Simulation summary

According to r²SCAN, Gd2ScH3S3 (P-62m) has a bulk modulus B0 of 98 GPa. At the r²SCAN+rVV10 level, AgTi3Te6 (P-31m) shows a bulk modulus B0 of 42 GPa. According to r²SCAN, ZrNiAl-type LaPdSn has a bulk modulus B0 of 88 GPa. According to r²SCAN, MnNiAs (Pnma) has a bulk modulus B0 of 126 GPa. According to r²SCAN, hexagonal Gd2MnOs3 (P6_3/mmc) has a bulk modulus B0 of 169 GPa. At the GGA-PBE level, tetragonal NaO6W2 (P4/mmm) shows a bulk modulus B0 of 223 GPa. At the r²SCAN level, TiVNi (Cmcm) shows a bulk modulus B0 of 161 GPa. At the r²SCAN level, tetragonal Pd2RuZr6 (I4/mcm) shows a bulk modulus B0 of 129 GPa. At the GGA-PBE level, BHf2Se MAX phase shows a bulk modulus B0 of 138 GPa. According to r²SCAN, tetragonal Cr7MgRh2 (P4/mmm) has a bulk modulus B0 of 126 GPa. At the r²SCAN level, Cs2CeF6 (Fm-3m) shows a bulk modulus B0 of 13 GPa. According to r²SCAN, tetragonal Ag2Ti6Zn (I4/mmm) (no spin) has a bulk modulus B0 of 122 GPa. At the r²SCAN+rVV10 level, tetragonal KNi2Te2 (I4/mmm) shows a bulk modulus B0 of 41 GPa. According to r²SCAN, Li2ZrAs2 (P-3m1) has a bulk modulus B0 of 62 GPa. According to r²SCAN, cubic Co2InSc (Fm-3m) has a bulk modulus B0 of 101 GPa. At the r²SCAN+rVV10 level, tetragonal AuS2Tl (P4/mbm) shows a bulk modulus B0 of 37 GPa.